Relaxed structures from a DFT study of these cases:
- an O vacancy with added H near the interface of Al2O3 on Ge(001)
- an O vacancy near the interface of Al2O3 on Ge(001)

They can include metastable forms and reference structures, such as a clean host or a free molecule. Learned potentials proposed many of the starting structures, and made any amorphous part.

A periodic cell (Al52Ge96H5O89, charge -1), relaxed in r2SCAN:
242
Lattice="11.3521 0 0 0 11.3521 0 0.9681 0.4424 29.8057" pbc="T T T"
O 8.527 8.776 0.075
Ge 5.026 10.595 0.42
Ge 2.065 1.979 0.518
Ge 4.401 4.248 0.478
Ge 7.5 1.437 0.682
Ge 10.591 4.896 0.719
Ge 1.072 6.556 0.797
Ge 7.466 7.476 0.833
Ge 9.886 9.733 0.871
Ge 3.36 0.341 1.888
Ge 5.987 2.953 1.902
Ge 0.295 3.054 1.907
Ge 3.077 5.76 1.942
Ge 5.831 8.823 1.977
Ge 8.852 5.876 2.094
Ge 0.245 8.489 2.062
Ge 8.777 0.08 2.192
Ge 1.758 10.14 3.209
Ge 4.465 7.274 3.323
Ge 10.286 1.574 3.379
Ge 7.342 4.429 3.36
Ge 4.648 1.618 3.492
Ge 1.76 4.328 3.453
Ge 7.336 10.02 3.542
Ge 10.194 7.251 3.616
Ge 0.364 0.153 4.761
Ge 8.803 2.992 4.774
Ge 5.932 5.872 4.767
Ge 3.083 8.701 4.756
Ge 5.985 0.152 4.909
Ge 3.165 2.967 4.89
Ge 0.318 5.765 4.867
Ge 8.772 8.663 4.967
Ge 4.557 4.449 6.247
Ge 10.219 4.372 6.247
Ge 1.698 7.265 6.238
Ge 4.516 10.072 6.234
Ge 10.253 10.128 6.241
Ge 1.735 1.537 6.262
Ge 7.421 1.586 6.274
Ge 7.341 7.214 6.29
Ge 3.131 0.124 7.675
Ge 8.844 0.171 7.69
Ge 0.291 2.963 7.657
Ge 5.971 3.013 7.661
Ge 8.799 5.792 7.656
Ge 3.129 5.851 7.665
Ge 0.269 8.669 7.663
Ge 5.934 8.669 7.665
Ge 4.549 1.563 9.077
Ge 10.253 1.577 9.116
Ge 1.706 4.4 9.08
Ge 7.402 4.397 9.09
Ge 10.198 7.225 9.082
Ge 4.533 7.266 9.091
Ge 1.695 10.082 9.073
Ge 7.383 10.078 9.077
Ge 5.986 0.168 10.501
Ge 11.676 0.156 10.51
Ge 3.102 2.947 10.51
Ge 8.808 2.979 10.506
Ge 11.632 5.814 10.508
Ge 5.987 5.853 10.459
Ge 8.774 8.633 10.509
Ge 3.09 8.671 10.48
Ge 4.574 4.415 11.817
Ge 7.424 1.563 11.945
Ge 10.226 4.37 11.937
Ge 1.676 7.283 11.918
Ge 4.491 10.109 11.865
Ge 10.22 10.086 11.852
Ge 1.7 1.545 12.019
Ge 7.341 7.225 11.978
Ge 3.162 5.825 13.202
Ge 6.002 3.067 13.27
Ge 5.84 8.692 13.305
Ge 11.632 8.756 13.332
Ge 8.885 11.476 13.324
Ge 11.512 2.873 13.44
Ge 8.794 5.76 13.363
Ge 3.151 11.445 13.426
Ge 1.739 4.422 14.572
Ge 7.294 10.132 14.626
Ge 4.707 1.582 14.683
Ge 10.158 7.334 14.682
Ge 4.461 7.2 14.752
Ge 7.507 4.225 14.864
Ge 1.577 10.169 14.915
Ge 10.373 1.225 15.009
Ge 3.008 2.812 15.879
Ge 11.724 5.943 15.88
Ge 6.511 0.639 15.992
Ge 6.249 6.001 15.965
Ge 8.492 8.577 16.03
Ge 8.443 2.256 16.14
Ge 2.724 8.371 16.165
H 1.915 1.772 16.26
O 7.429 7.192 16.681
O 1.397 7.128 16.95
H 11.041 5.147 17.006
Ge 0.713 11.436 16.98
H 6.034 0.293 17.395
O 9.023 9.486 17.395
O 6.158 3.278 17.524
O 3.311 3.421 17.596
O 3.471 9.07 17.553
O 5.575 5.899 17.658
O 8.759 2.441 17.926
O 11.871 10.042 18.017
Al 4.922 4.255 18.196
O 6.407 9.115 18.167
Al 6.517 7.32 18.524
Al 1.877 3.386 18.719
Al 1.008 6.709 18.692
Al 4.734 9.154 18.708
Al 7.009 2.473 18.877
O 1.897 5.188 18.871
O 11.485 3.122 18.957
Al 8.31 9.303 18.997
O 5.773 1.303 19.259
O 10.714 6.146 19.305
O 8.066 7.51 19.382
Al 9.88 2.209 19.474
O 5.026 7.669 19.617
Al 11.738 9.471 19.645
O 4.474 4.663 19.82
O 1.352 7.98 19.813
O 10.016 9.05 19.878
O 4.44 10.4 19.925
O 8.209 1.734 20.119
O 6.953 3.8 20.103
Al 11.132 4.584 20.128
O 7.669 10.571 20.063
Al 6.018 11.293 20.214
O 2.515 3.079 20.322
Al 9.685 7.338 20.343
O 10.347 0.668 20.506
Al 2.82 4.957 20.482
O 9.746 3.671 20.647
O 1.371 10.624 20.75
Al 3.123 10.471 21.12
Al 5.694 4.388 21.184
O 1.056 5.081 21.248
O 3.103 6.499 21.287
Al 4.597 7.508 21.342
Al 8.59 11.655 21.259
Al 8.174 3.158 21.352
Al 11.648 0.433 21.655
O 5.679 6.087 21.697
Al 1.379 6.832 21.748
O 11.033 7.375 21.698
O 8.713 6.895 21.84
Al 2.747 2.391 21.931
O 3.437 0.654 22.046
O 3.519 8.995 22.03
O 6.204 11.467 22
O 4.562 3.321 22.102
O 6.215 8.463 22.158
O 0.978 1.896 22.324
Al 7.051 6.917 22.349
O 8.644 1.716 22.436
O 7.292 4.233 22.471
O 8.498 10.348 22.645
Al 4.893 0.581 23.099
Al 9.992 7.093 23.068
Al 6.75 9.874 23.091
O 11.256 10.896 23.154
O 2.572 3.258 23.53
O 1.544 6.891 23.477
Al 3.827 9.056 23.787
Al 4.298 3.474 23.852
O 5.096 10.361 23.909
Al 0.873 2.701 24.046
O 7.364 6.447 24.028
Al 9.73 10.258 23.96
Al 8.82 1.859 24.144
Al 7.122 4.573 24.177
O 10.345 5.788 24.241
O 9.956 8.461 24.183
O 4.824 1.831 24.328
O 10.277 2.883 24.38
O 4.404 7.578 24.399
O 7.366 2.733 24.649
O 5.303 4.771 24.579
Al 12.117 5.969 24.64
O 2.573 10.031 24.649
Al 1.03 10.918 24.562
O 7.149 9.145 24.838
O 9.014 11.62 24.949
O 1.304 1.241 25.052
O 0.856 4.275 25.144
Al 9.936 4.389 25.374
Al 7.652 7.504 25.4
Al 4.924 6.351 25.46
O 11.205 10.064 25.58
O 8.163 4.697 25.725
Al 10.722 8.254 25.934
Al 5.179 1.486 26.07
O 12.034 6.982 26.108
O 6.579 0.396 26.188
Al 6.425 9.995 26.274
Al 7.311 3.227 26.392
O 9.056 7.645 26.434
Al 3.248 10.158 26.368
O 3.724 0.59 26.462
O 6.344 6.925 26.498
O 2.771 3.111 26.619
Al 2.126 1.453 26.748
O 3.786 5.891 26.735
Al 8.407 11.71 26.709
O 5.641 2.994 26.855
Al 0.918 3.855 26.928
O 10.457 4.036 27.028
O 2.765 8.514 26.955
O 4.885 9.613 26.968
O 8.477 2.147 27.054
O 1.698 10.979 27.223
Al 2.148 6.835 27.251
O 7.935 9.983 27.314
Al 11.276 10.569 27.427
O 11.962 2.186 27.494
O 10.013 11.754 27.533
Al 3.478 4.345 27.598
O 10.734 8.904 27.662
Al 10.159 2.276 27.78
O 1.782 5.09 27.85
Al 8.996 8.687 27.954
Al 6.397 6.848 28.297
Al 3.88 8.621 28.433
O 6.26 5.207 28.884
O 8.002 7.487 28.909
H 5.551 10.553 28.871
O 2.627 1.373 28.986
O 2.539 7.336 28.959
Al 2.137 11.057 28.992
O 5.241 7.801 29.092
H 10.979 5.069 29.15
O 11.771 10.818 29.302
O 3.96 3.786 29.358
O 9.691 2.579 29.474
O 3.293 9.93 29.452
O 7.336 0.758 29.672

A periodic cell (Al52Ge96H5O89, net moment 1 μB), relaxed in r2SCAN:
242
Lattice="11.3521 0 0 0 11.3521 0 0.9681 0.4424 29.8057" pbc="T T T"
O 8.516 8.742 0.082
Ge 5.023 10.558 0.415
Ge 2.059 1.951 0.509
Ge 4.398 4.222 0.476
Ge 7.479 1.405 0.695
Ge 10.585 4.861 0.72
Ge 1.066 6.522 0.81
Ge 7.457 7.434 0.833
Ge 9.874 9.699 0.88
Ge 3.349 0.298 1.873
Ge 5.969 2.915 1.908
Ge 0.285 3.012 1.899
Ge 3.071 5.719 1.948
Ge 5.822 8.781 1.973
Ge 8.842 5.832 2.091
Ge 0.234 8.45 2.067
Ge 8.762 0.041 2.196
Ge 1.755 10.094 3.203
Ge 4.463 7.228 3.322
Ge 10.282 1.528 3.374
Ge 1.752 4.276 3.447
Ge 7.337 4.383 3.357
Ge 4.631 1.568 3.485
Ge 7.327 9.972 3.538
Ge 10.184 7.204 3.613
Ge 3.077 8.651 4.749
Ge 0.358 0.099 4.753
Ge 8.796 2.942 4.767
Ge 5.927 5.821 4.764
Ge 5.973 0.101 4.899
Ge 3.151 2.911 4.884
Ge 0.309 5.713 4.856
Ge 8.764 8.614 4.961
Ge 10.215 4.318 6.237
Ge 4.55 4.387 6.232
Ge 1.695 7.206 6.224
Ge 4.513 10.015 6.226
Ge 10.25 10.072 6.232
Ge 1.73 1.472 6.258
Ge 7.414 1.53 6.26
Ge 7.341 7.161 6.283
Ge 0.28 2.895 7.64
Ge 5.96 2.949 7.646
Ge 8.795 5.734 7.647
Ge 3.123 5.785 7.644
Ge 0.267 8.606 7.646
Ge 5.931 8.61 7.654
Ge 3.13 11.41 7.671
Ge 8.833 11.462 7.673
Ge 4.553 1.492 9.074
Ge 10.238 1.515 9.099
Ge 1.709 4.317 9.052
Ge 7.385 4.339 9.068
Ge 4.535 7.191 9.063
Ge 10.204 7.161 9.069
Ge 1.695 10.007 9.059
Ge 7.379 10.019 9.066
Ge 5.974 5.781 10.449
Ge 3.101 2.874 10.498
Ge 8.779 2.915 10.477
Ge 11.637 5.719 10.472
Ge 3.095 8.579 10.453
Ge 8.769 8.566 10.485
Ge 5.981 11.446 10.509
Ge 11.672 11.443 10.478
Ge 4.576 4.333 11.816
Ge 10.229 10.013 11.815
Ge 7.408 1.522 11.947
Ge 10.202 4.299 11.894
Ge 1.713 7.148 11.874
Ge 4.488 10.003 11.853
Ge 1.698 1.455 11.994
Ge 7.342 7.154 11.952
Ge 3.175 5.708 13.238
Ge 11.643 8.608 13.213
Ge 5.963 2.999 13.313
Ge 8.793 5.694 13.333
Ge 5.853 8.604 13.3
Ge 8.881 11.41 13.277
Ge 11.529 2.839 13.371
Ge 3.157 11.358 13.394
Ge 1.733 4.295 14.596
Ge 10.187 7.262 14.621
Ge 7.287 10.11 14.581
Ge 4.627 1.514 14.71
Ge 4.52 7.09 14.77
Ge 1.586 9.938 14.804
Ge 7.506 4.206 14.868
Ge 10.26 1.287 14.954
H 1.641 1.363 15.59
Ge 11.733 5.865 15.838
Ge 2.718 2.452 15.859
Ge 8.57 8.604 15.933
Ge 6.464 0.579 15.96
Ge 6.367 6.017 16.038
Ge 2.802 8.273 16.109
Ge 8.353 2.237 16.151
Ge 11.111 10.673 16.416
O 7.509 7.307 16.648
O 1.453 7.052 16.843
H 11.028 5.161 17.012
O 9.138 9.538 17.33
O 3.561 9.074 17.438
H 6.048 11.586 17.379
O 6.207 3.268 17.529
O 2.734 2.635 17.583
O 5.919 5.972 17.817
O 8.737 2.31 17.952
O 11.709 10.82 18.046
O 6.465 9.242 18.186
Al 5.632 4.436 18.638
Al 1.035 6.735 18.613
Al 6.633 7.485 18.561
Al 4.749 9.21 18.663
Al 7.033 2.343 18.838
Al 1.745 3.282 18.784
O 1.855 5.139 18.816
Al 8.43 9.419 18.988
O 11.364 3.138 19.056
O 5.804 1.204 19.199
O 10.759 6.218 19.336
O 1.339 8.257 19.323
O 8.18 7.644 19.377
Al 11.773 9.727 19.441
Al 9.839 2.23 19.543
O 5.082 7.742 19.599
O 10.108 9.177 19.829
O 4.458 4.735 19.86
O 4.433 10.402 19.928
O 6.795 3.889 19.98
O 7.737 10.627 20.079
O 8.137 1.821 20.203
Al 11.073 4.633 20.154
Al 6.038 11.241 20.218
Al 9.803 7.465 20.343
O 2.493 3.122 20.367
Al 2.783 4.975 20.392
O 10.285 0.732 20.587
O 9.646 3.773 20.677
O 1.374 10.717 20.709
Al 3.11 10.512 21.112
O 3.02 6.581 21.162
Al 8.554 0.344 21.344
Al 5.635 4.438 21.297
O 1.028 5.056 21.269
Al 4.568 7.567 21.303
Al 8.153 3.18 21.412
Al 11.635 0.458 21.677
O 5.664 6.166 21.712
O 11.154 7.432 21.733
O 8.772 6.979 21.814
Al 1.404 6.688 21.924
Al 2.722 2.425 21.965
O 3.516 9.027 22.03
O 6.235 11.51 21.992
O 3.441 0.684 22.052
O 6.248 8.535 22.131
O 4.536 3.332 22.152
Al 7.08 6.998 22.321
O 0.962 1.917 22.36
O 7.186 4.24 22.43
O 8.623 1.768 22.495
O 8.506 10.382 22.693
Al 4.905 0.618 23.089
Al 10.026 7.124 23.071
Al 6.764 9.902 23.129
O 11.269 10.908 23.171
O 2.549 3.274 23.578
O 1.684 6.746 23.598
Al 3.846 9.095 23.788
Al 4.269 3.478 23.911
O 5.11 10.398 23.898
O 7.401 6.46 23.984
Al 9.753 10.281 24.005
Al 0.858 2.7 24.091
Al 8.807 1.878 24.205
Al 7.101 4.604 24.175
O 10.362 5.8 24.236
O 9.978 8.475 24.191
O 4.819 1.838 24.35
O 10.262 2.896 24.414
O 4.433 7.616 24.388
O 7.348 2.782 24.644
O 5.29 4.802 24.577
Al 1.035 10.931 24.587
Al 12.107 5.942 24.73
O 2.575 10.035 24.66
O 7.142 9.144 24.849
O 9.003 11.634 24.982
O 1.294 1.247 25.091
O 0.818 4.256 25.206
Al 9.93 4.4 25.405
Al 7.645 7.495 25.397
Al 4.892 6.377 25.463
O 11.182 10.087 25.588
O 8.153 4.73 25.724
Al 10.708 8.268 25.956
Al 5.164 1.482 26.092
O 6.568 0.397 26.204
O 12.006 6.989 26.154
Al 6.42 9.992 26.292
Al 7.291 3.259 26.399
O 9.045 7.651 26.433
Al 3.238 10.154 26.386
O 3.713 0.584 26.483
O 6.334 6.912 26.485
O 2.754 3.109 26.647
O 3.76 5.893 26.731
Al 8.385 11.716 26.741
Al 2.118 1.451 26.8
O 5.621 3.006 26.852
O 8.462 2.166 27.037
Al 0.897 3.847 26.983
O 2.754 8.509 26.97
O 4.876 9.602 26.966
O 10.432 4.046 27.068
O 1.68 10.968 27.235
Al 2.134 6.837 27.28
O 7.923 9.981 27.331
Al 11.254 10.585 27.45
O 11.937 2.182 27.532
O 9.985 0.411 27.568
Al 3.471 4.348 27.611
O 10.714 8.919 27.67
Al 10.132 2.284 27.806
O 1.775 5.091 27.877
Al 8.981 8.682 27.969
Al 6.391 6.828 28.291
Al 3.873 8.61 28.446
O 6.241 5.184 28.87
O 7.994 7.46 28.903
H 5.556 10.512 28.865
O 2.619 1.353 28.966
O 2.536 7.331 28.979
Al 2.124 11.035 29.005
O 5.238 7.785 29.085
H 10.964 5.042 29.154
O 11.759 10.807 29.318
O 3.954 3.765 29.36
O 9.652 2.582 29.491
O 3.292 9.921 29.462
O 7.328 0.727 29.662

A periodic cell (Al52Ge96H5O89, charge +1), relaxed in r2SCAN:
242
Lattice="11.3521 0 0 0 11.3521 0 0.9681 0.4424 29.8057" pbc="T T T"
O 8.536 8.708 0.085
Ge 5.022 10.555 0.443
Ge 2.054 1.942 0.522
Ge 4.388 4.207 0.505
Ge 7.472 1.403 0.709
Ge 10.592 4.863 0.743
Ge 1.075 6.525 0.818
Ge 7.462 7.419 0.844
Ge 9.878 9.688 0.886
Ge 3.352 0.303 1.898
Ge 5.971 2.914 1.934
Ge 0.295 3.015 1.922
Ge 3.076 5.724 1.968
Ge 5.838 8.78 1.989
Ge 8.851 5.834 2.116
Ge 0.245 8.455 2.08
Ge 8.772 0.041 2.201
Ge 1.763 10.102 3.224
Ge 4.475 7.234 3.341
Ge 10.29 1.531 3.391
Ge 7.345 4.387 3.38
Ge 4.637 1.571 3.511
Ge 1.762 4.282 3.47
Ge 10.195 7.213 3.631
Ge 7.342 9.978 3.555
Ge 0.374 0.116 4.779
Ge 8.812 2.952 4.785
Ge 5.944 5.835 4.788
Ge 3.094 8.664 4.766
Ge 5.991 0.11 4.917
Ge 3.167 2.923 4.912
Ge 0.324 5.727 4.875
Ge 8.783 8.628 4.984
Ge 1.713 7.222 6.239
Ge 4.532 10.029 6.245
Ge 1.746 1.492 6.294
Ge 7.431 1.544 6.277
Ge 10.229 4.335 6.256
Ge 4.57 4.404 6.255
Ge 7.359 7.179 6.311
Ge 10.269 10.089 6.255
Ge 8.858 0.138 7.692
Ge 0.298 2.93 7.672
Ge 5.992 2.974 7.667
Ge 3.146 5.809 7.662
Ge 8.82 5.754 7.675
Ge 0.294 8.628 7.664
Ge 5.949 8.634 7.681
Ge 3.161 11.427 7.699
Ge 4.585 1.526 9.092
Ge 10.255 1.546 9.124
Ge 1.73 4.365 9.082
Ge 7.415 4.359 9.101
Ge 4.556 7.207 9.089
Ge 10.233 7.191 9.091
Ge 1.729 10.016 9.086
Ge 7.405 10.052 9.082
Ge 3.134 2.919 10.506
Ge 8.816 2.952 10.53
Ge 6.003 5.808 10.474
Ge 11.677 5.787 10.52
Ge 3.12 8.583 10.497
Ge 8.795 8.597 10.499
Ge 0.354 11.474 10.478
Ge 6.034 11.499 10.529
Ge 4.593 4.373 11.842
Ge 4.55 10.028 11.832
Ge 10.263 10.055 11.81
Ge 10.242 4.369 11.929
Ge 1.729 1.498 11.979
Ge 7.442 1.567 12.011
Ge 1.739 7.193 11.983
Ge 7.377 7.185 11.965
Ge 3.207 5.703 13.326
Ge 5.908 8.65 13.302
Ge 11.63 8.696 13.286
Ge 3.208 11.392 13.336
Ge 8.952 11.435 13.303
Ge 11.598 2.907 13.377
Ge 5.963 3.051 13.358
Ge 8.827 5.758 13.374
Ge 7.382 10.106 14.594
Ge 4.639 1.498 14.721
Ge 1.789 4.261 14.74
Ge 10.222 7.312 14.694
Ge 4.552 7.169 14.77
Ge 1.701 10.03 14.792
Ge 10.304 1.43 14.931
Ge 7.501 4.282 14.89
Ge 6.523 0.577 15.919
Ge 2.67 2.262 15.943
Ge 11.771 5.887 15.879
Ge 6.4 6.13 16.046
Ge 8.342 2.294 16.127
Ge 2.825 8.336 16.119
Ge 8.66 8.694 16.057
Ge 0.871 0.495 16.277
O 7.556 7.377 16.708
O 1.484 7.146 16.79
H 11.002 5.241 17.033
H 6.171 11.564 17.342
O 6.116 3.362 17.43
O 3.543 9.175 17.442
O 9.138 9.67 17.423
O 2.909 2.359 17.8
O 5.863 6.095 17.796
O 8.649 2.361 17.928
O 0.885 0.367 18.161
H 3.809 2.19 18.166
O 6.401 9.319 18.17
Al 5.562 4.541 18.546
Al 0.952 7.012 18.576
Al 6.631 7.582 18.558
Al 4.711 9.26 18.684
Al 6.98 2.487 18.809
O 11.374 3.034 18.791
O 1.584 5.357 18.795
Al 1.465 2.03 18.919
O 1.143 8.667 18.996
Al 8.389 9.549 19.043
O 5.655 1.393 19.077
O 10.712 6.39 19.281
Al 9.818 2.251 19.433
O 8.146 7.779 19.423
Al 11.65 10.111 19.443
O 5.055 7.793 19.602
O 4.309 4.581 19.738
O 6.733 4.027 19.837
Al 11.268 4.67 19.781
O 10.058 9.36 19.914
O 4.358 10.495 19.916
Al 2.622 4.872 20.142
O 7.572 10.742 20.071
Al 5.889 11.431 20.108
O 8.093 1.912 20.223
O 10.512 0.799 20.281
O 2.343 2.731 20.276
Al 9.798 7.561 20.338
O 9.765 3.819 20.475
O 1.358 10.824 20.768
O 2.941 6.526 20.998
Al 5.578 4.361 21.194
O 1.044 4.872 21.186
Al 3.069 10.508 21.159
Al 4.482 7.479 21.253
Al 8.382 3.237 21.42
Al 8.061 0.421 21.504
O 5.614 6.086 21.625
Al 11.515 0.534 21.695
O 11.204 7.373 21.724
O 6.22 0.566 21.819
O 8.78 6.993 21.796
Al 1.398 6.487 21.894
Al 2.649 2.368 21.982
O 3.488 8.978 21.995
O 3.419 0.651 22.112
O 4.49 3.293 22.102
O 6.234 8.425 22.16
O 7.249 4.22 22.347
Al 7.068 6.885 22.252
O 0.892 1.919 22.443
O 8.81 1.757 22.477
O 8.298 10.403 22.771
Al 4.949 0.67 23.041
Al 10.04 7.104 23.044
O 11.185 10.912 23.154
Al 6.747 9.627 23.306
O 1.771 6.553 23.549
O 2.54 3.24 23.59
Al 3.841 9.09 23.749
O 5.164 10.392 23.737
Al 4.258 3.461 23.874
O 7.387 6.409 23.944
Al 9.696 10.272 23.982
Al 0.85 2.695 24.134
Al 7.103 4.561 24.116
Al 8.853 1.864 24.222
O 10.377 5.799 24.231
O 9.941 8.473 24.155
O 4.841 1.836 24.342
O 10.268 2.902 24.443
O 4.437 7.639 24.412
O 5.289 4.782 24.526
O 7.371 2.759 24.589
O 2.583 10.04 24.628
Al 1.012 10.924 24.556
Al 12.13 5.908 24.724
O 7.102 9.019 24.964
O 9.007 11.615 24.988
O 1.274 1.224 25.111
O 12.163 4.239 25.239
Al 9.94 4.406 25.42
Al 4.875 6.348 25.448
Al 7.656 7.348 25.43
O 11.194 10.058 25.575
O 8.149 4.721 25.687
Al 10.708 8.258 25.936
Al 5.173 1.451 26.082
O 12.024 6.996 26.11
O 6.568 11.691 26.204
Al 7.3 3.241 26.36
O 9.063 7.601 26.434
Al 6.432 9.938 26.391
Al 3.22 10.144 26.381
O 3.709 0.573 26.467
O 6.325 6.815 26.499
O 2.739 3.1 26.685
O 3.733 5.876 26.713
Al 8.389 11.69 26.745
Al 2.112 1.438 26.812
O 5.649 2.97 26.825
O 8.474 2.145 26.99
Al 0.88 3.838 27.014
O 2.736 8.508 26.974
O 4.855 9.589 26.983
O 10.416 4.045 27.088
O 1.683 10.957 27.244
Al 2.124 6.839 27.276
O 7.946 9.953 27.37
Al 11.258 10.565 27.446
O 11.924 2.17 27.547
Al 3.434 4.357 27.635
O 9.986 11.743 27.567
O 10.723 8.895 27.656
Al 10.122 2.267 27.806
O 1.748 5.101 27.889
Al 9.002 8.638 27.982
Al 6.389 6.789 28.309
Al 3.869 8.602 28.45
O 6.238 5.156 28.901
O 7.999 7.428 28.912
H 5.541 10.509 28.898
O 2.616 1.338 28.983
O 2.546 7.315 28.981
Al 2.123 11.019 29.016
O 5.244 7.777 29.071
H 10.958 5.032 29.185
O 11.756 10.785 29.317
O 3.939 3.764 29.375
O 9.623 2.575 29.481
O 3.287 9.903 29.479
O 7.321 0.724 29.68
